Calculated properties

reaction of adsorbed NH3 with adsorbed O to give adsorbed NH2 and adsorbed OH on Ru(10-15) pre-covered with 8.9 O atoms per nm², supercell area of 1.35 nm² | RPBE//rev-vdW-DF2 (remark: not checked against measurements; the layer rearranges into a higher form than its reference, and a lower one may exist; the search may have missed a lower arrangement of the layer) | ΔE_rxn (species adsorbed separately) -0.48 eV